## ordered Mg<sub>0.75</sub>Zn<sub>0.25</sub>Te [Cmmm], +1.5% uniaxial strain parallel to [001]
r2SCAN results
calculated VBM–CBM gap: 0.58 eV

## NiPd [P-6m2]
PBEsol results
incompressibility: 206 GPa

## HgZn3S2Se2 [Cm], -1.5% uniaxial strain along [100]
r2SCAN results
maximum distance from Hg to its first-shell neighbors: 2.634 Å
mean lateral strain ε<sub>lat</sub>: 0.441 %

## Ge3Si3N8 [C2], -3% uniaxial strain along [001], other dimensions held
HSE06@PBE results
calculated minimum vertical band gap: 4.837 eV

## antifluorite Na<sub>2</sub>S [Fm-3m], +1.6% biaxial (001) strain at constant perpendicular cell length
PBE results
lowest ω<sub>opt</sub>(Γ) (< 0 if imaginary): 174.2 1/cm

## O4 Ti1 V1 [P-42<sub>1</sub>m]
PBE results
ΔE<sub>f</sub>: -2.68 eV/atom

## ordered Ta<sub>0.75</sub>Nb<sub>0.25</sub>Ru [Pmmm]
r2SCAN results
average volume per atom: 15.9 Å³ per atom

## C1 N4 Ti3 V2 [R-3m], +2.4% uniaxial strain parallel to [11-20]
r2SCAN results
near-Fermi-level density of states (DOS, window half-width ≈ 0.2 eV): 0.482 states/eV per atom

## O2 Pb1 Sn1, free-standing 2D crystal, uniaxial strain ε<sub>xx</sub> = +0.75%, x ∥ shortest lattice vector
PBEsol results
strain energy per atom: -0.021 meV/atom
uniaxial stress as force per unit width (positive for tension): -0.014 N/m

## C2 V1 W1 [P-6m2]
PBE results
electronic density of states at the Fermi level N(E<sub>F</sub>): 0.536 states/eV per atom
mean Fermi speed: 4.733 10⁵ m/s
Hill shear modulus: 104.2 GPa
modulus of elasticity (Hill average): 277.5 GPa
ν<sub>H</sub>: 0.332
speed of sound (longitudinal, polycrystalline): 6.636 km/s

## ordered GaP<sub>0.5</sub>As<sub>0.5</sub> [Pmn2<sub>1</sub>], (001) plane strained biaxially by -1%
PBEsol results
average volume per atom: 21.1 Å³ per atom

## P1 S4 Y1 [I-4]
PBE results
hole effective mass (harmonic mean over directions): 0.860 m₀

## B2 O5 Pb2 [P-1]
PBEsol results
average volume per atom: 13.9 Å³ per atom

## Ge3 O8 Ti1 [C2/m]
PBE results
average distance from the Ge site to its 6 nearest neighbors: 1.923 Å

## Au1 Cs1 [Pm-3m], ε = -2.25% along [111], all other strain components zero
LDA results
lowest ω<sub>opt</sub>(Γ) (< 0 if imaginary): 69.11 1/cm

## InGaAl2Sb4 [Cm], -0.5% uniaxial strain along [001]
PBEsol results
lattice parameter a: 14.60 Å
lattice parameter b: 4.413 Å
c lattice constant: 7.596 Å
crystal density: 5.002 g/cm^3
average nearest-neighbor distance: 2.665 Å
shortest In nearest-neighbour distance: 2.778 Å